Simulation summary

| Compound | Space group | Functional | Result |
|---|---|---|---|
| Al3Ga4CuLa2 | P-4m2 | DFT-r2SCAN | principal component of the electric field gradient at the lanthanum site 4.27 ×10²¹ V/m²; asymmetry parameter of the electric field gradient at La 0.62; unsigned quadrupole coupling constant (QCC) of La 21.3 MHz; highest ν_NQR(La) 4.37 MHz; principal component of the electric field gradient at the copper site -2.51 ×10²¹ V/m²; asymmetry parameter of the electric field gradient at Cu 0.00 |
| C14H18Cl2N2O2 | P-1 | r²SCAN+rVV10 | principal component of the electric field gradient at the oxygen site -14.9 ×10²¹ V/m²; asymmetry parameter of the electric field gradient at O 0.29; unsigned quadrupole coupling constant (QCC) of O 9.24 MHz; highest ν_NQR(O) 2.73 MHz; principal component of the electric field gradient at the nitrogen site -7.00 ×10²¹ V/m²; asymmetry parameter of the electric field gradient at N 0.36 |
| La2SiO4(CN2) | P-1 | DFT-r2SCAN | principal component of the electric field gradient at the silicon site -2.60 ×10²¹ V/m²; asymmetry parameter of the electric field gradient at Si 0.40; principal component of the electric field gradient at the carbon site -4.12 ×10²¹ V/m²; asymmetry parameter of the electric field gradient at C 0.07 |
| ReK2Rb2CsO6 | C2/m | DFT-r2SCAN | principal component of the electric field gradient at the cesium site -29.5 ×10²¹ V/m²; asymmetry parameter of the electric field gradient at Cs 0.04; unsigned quadrupole coupling constant (QCC) of Cs 2.45 MHz; highest ν_NQR(Cs) 0.525 MHz; principal component of the electric field gradient at the rubidium site -11.4 ×10²¹ V/m²; asymmetry parameter of the electric field gradient at Rb 0.17 |